A 2D sheet of ZrS2 was studied in HSEsol, where its VBM depth below vacuum equals 7.0 eV.
Within DFT-LDA, rhombohedral CuBa2O2Br (R-3m) is found to have a formation enthalpy of -2.3 eV per atom.
tetragonal Ru2NbTi (P4/mmm) was studied in DFT-LDA, where its N(E) within ~0.4 eV of E_F equals 0.741 states/eV per atom.
Within optB88-vdW, a sheet of HfSeTe (two layers, parallel, Te over Se) is found to have a N(E) within ~0.2 eV of E_F of 0.209 states/eV per atom.
Within optB88-vdW, a 2D sheet of TiSe2 (bilayer, one layer rotated by 180°, Se directly above Se) is found to have an electron work function of 5.7 eV.
Within HSE06+D3(BJ), a 2D sheet of Bi2SSe2 (two monolayers in the same orientation, selenium above sulfur) is found to have a conduction band minimum below the vacuum level of 5.0 eV.
Within MACE-MPA-0+D3(BJ) (machine-learned potential), a sheet of GaTe (two layers, turned 180°, Te over a hollow) is found to have a bilayer binding energy of 0.311 J/m2.
Within WC, monoclinic PtNiPd2Ge4 (Pm) (2/2 superlattice) (remark: doubtful: it includes the strain energy of another functional's geometry) is found to have a formation enthalpy of -0.5 eV per atom.
Within PET-OMAD-S+D3(BJ) (machine-learned potential), a sheet of SnZnSe2 (two layers, parallel, Se over a hollow) is found to have a bilayer binding energy of 0.536 J/m2.
PbFCl-type BaFBr was studied in DFT-LDA, where its hole effective mass m_h* harmonically averaged over directions equals 1.025 m0.
Within MEAM (force field), L10 PdNi (P4/mmm) (1/1 superlattice) is found to have an atomic volume of 13 Å^3/atom.
Within GGA-PBEsol, monoclinic SnMg2GeO6 (Cm) (1/1 superlattice) (remark: doubtful) is found to have a hole effective mass m_h* harmonically averaged over directions of 4.375 m0.